r2SCAN+rVV10 run on Pt2IrS6 (C2/m) finished: mean Bader basin volume (Pt) = 15.7 Å³, mean Bader basin volume (Ir) = 15.4 Å³, mean Bader basin volume (S) = 20.9 Å³
r²SCAN run on LaPd2Al (Pnma) finished: mean Bader basin volume (La) = 21.6 Å³, mean Bader basin volume (Pd) = 24.3 Å³, mean Bader basin volume (Al) = 9.9 Å³
r²SCAN run on Zr2Au3Al4 (Cmce) finished: mean Bader basin volume (Zr) = 16.5 Å³, mean Bader basin volume (Au) = 28.9 Å³, mean Bader basin volume (Al) = 9.6 Å³
r²SCAN run on LiPdIO6 (P-31c) finished: mean Bader basin volume (Li) = 3.6 Å³, mean Bader basin volume (Pd) = 10.9 Å³, mean Bader basin volume (I) = 8.7 Å³, mean Bader basin volume (O) = 13.6 Å³
r²SCAN run on Mn3Pd3Au2 (Pmmm) finished: mean Bader basin volume (Mn) = 11.5 Å³, mean Bader basin volume (Pd) = 16.7 Å³, mean Bader basin volume (Au) = 19.6 Å³
r²SCAN run on Ti3RhN (Pm-3m) finished: mean Bader basin volume (Ti) = 10.0 Å³, mean Bader basin volume (Rh) = 26.7 Å³, mean Bader basin volume (N) = 10.9 Å³
r2SCAN+rVV10 run on C4H14Na2O9S4 (Pc) finished: mean Bader basin volume (Na) = 8.3 Å³, mean Bader basin volume (H) = 4.3 Å³, mean Bader basin volume (C) = 8.9 Å³, mean Bader basin volume (O) = 17.7 Å³, mean Bader basin volume (S) = 15.9 Å³
r²SCAN run on Fr2CuF6 (I4/mmm) finished: mean Bader basin volume (Fr) = 39.3 Å³, mean Bader basin volume (Cu) = 6.3 Å³, mean Bader basin volume (F) = 15.5 Å³
r2SCAN+rVV10 run on Ag3Ga3SiSe8 (P-4) finished: mean Bader basin volume (Ag) = 22.8 Å³, mean Bader basin volume (Ga) = 14.6 Å³, mean Bader basin volume (Si) = 8.8 Å³, mean Bader basin volume (Se) = 31.2 Å³
r²SCAN run on SnGeO3 (R-3) finished: mean Bader basin volume (Sn) = 23.9 Å³, mean Bader basin volume (Ge) = 8.0 Å³, mean Bader basin volume (O) = 15.5 Å³
r²SCAN run on CsRbCeF6 (P-31c) finished: mean Bader basin volume (Cs) = 38.1 Å³, mean Bader basin volume (Rb) = 27.0 Å³, mean Bader basin volume (Ce) = 16.0 Å³, mean Bader basin volume (F) = 19.2 Å³
r2SCAN+rVV10 run on IrSb3S6 (P2_1/m) finished: mean Bader basin volume (Ir) = 16.2 Å³, mean Bader basin volume (Sb) = 22.2 Å³, mean Bader basin volume (S) = 23.8 Å³
r²SCAN run on RaSrAmSbO6 (P-1) finished: mean Bader basin volume (Ra) = 25.2 Å³, mean Bader basin volume (Sr) = 17.9 Å³, mean Bader basin volume (Am) = 16.9 Å³, mean Bader basin volume (Sb) = 9.0 Å³, mean Bader basin volume (O) = 14.3 Å³
r²SCAN run on VRh2Zn (Pmmm) finished: mean Bader basin volume (V) = 9.3 Å³, mean Bader basin volume (Rh) = 16.8 Å³, mean Bader basin volume (Zn) = 10.8 Å³
r²SCAN run on La6Ag5Au (Cmmm) finished: mean Bader basin volume (La) = 24.5 Å³, mean Bader basin volume (Ag) = 30.2 Å³, mean Bader basin volume (Au) = 33.0 Å³
r2SCAN+rVV10 run on scandium(III) telluride (C2/c) finished: mean Bader basin volume (Sc) = 11.8 Å³, mean Bader basin volume (Te) = 41.7 Å³